Q: What does strained cells' stresses (r2SCAN+rVV10) give for Ga$_{2}$GeI$_{2}$ (I$\bar{4}$m2) (temperature: 300, bands: hse06, carriers: holes, doping: 19)?
A: The input longitudinal modulus for the AMSET calculation is 42 GPa.

Q: What does AMSET in r2SCAN with spin-orbit coupling give for defect chalcopyrite zinc gallium sulfide (temperature: 300, carriers: holes, doping: 19)?
A: The p-type Seebeck coefficient S (10¹⁹ cm⁻³, 300 K, AMSET) is 425 μV K⁻¹.

Q: What does r2SCAN+rVV10 give for Li$_{3}$AlAs$_{2}$ (Ibam)?
A: The volume per atom is 17.6 Å³ per atom.

Task: estimate the r2SCAN+rVV10 result for Ba$_{2}$NiTiO$_{5}$ (P4/mmm) (spin polarisation off).
Answer: volume per atom 13.3 Å³ per atom

Q: What does r2SCAN give for Li$_{3}$Pd$_{2}$Bi$_{2}$ (R3m)?
A: The width of the transparency window above the lowest plasmon is 0.00 eV, the hyperbolic window width ΔE is 0.00 eV, the C* (CIE L*C*h) is 54, the lightness in CIE L*a*b* colour space is 80, the colour coordinate a* is 12 and the b* component in CIE L*a*b* color space is 53.

Task: estimate the r2SCAN result for RbSrI$_{3}$ (Pnma).
Answer: volume per atom 47.7 Å³ per atom

Task: estimate the r2SCAN, of the electrons alone, at long wavelengths result for K$_{2}$ScTcO$_{6}$ (Fm$\bar{3}$m).
Answer: real part of the refractive index 2.472 and Δn 0.000

Task: estimate the DD-r2SCANH with spin-orbit coupling result for Hg3SnF6 (P-1).
Answer: theoretical band-gap energy 3.94 eV